RPBE predicts that the (010) face of Ba2LaTaO6 (C2/m) (slab thickness = 12.1 Å) has an E_vac − E_CBM of 2.44 eV. PBEsol gives the (11-20) face of Ga2AlPSb2 (P3m1) (slab thickness = 8.4 Å) an E_vac − E_CBM of 4.15 eV. r²SCAN+rVV10 gives the (010) face of Ba2PdO3 (Immm) (slab thickness = 8.3 Å) an E_vac − E_CBM of 2.73 eV. PBEsol predicts that a 2D sheet of HfSnS4 has an E_vac − E_CBM of 6.33 eV. HSE06@PBE gives a 2D sheet of α-Pb3SO6 (layer count 1) an E_vac − E_CBM of 3.01 eV. r²SCAN gives a 2D sheet of bismuth(III) bromide (BiBr3) an E_vac − E_CBM of 4.14 eV. PBEsol predicts that the (11-20) face of GaAlNP (P3m1) (slab thickness = 5.2 Å) has an E_vac − E_CBM of 4.26 eV. HSE06 gives the (010) surface of BaSbCl (Cc) (5.3 Å film) (remark: doubtful: the cells may differ in a second way, such as a distortion that only some of them made, so their differences needn't come from the stated change) an E_vac − E_CBM of 3.84 eV.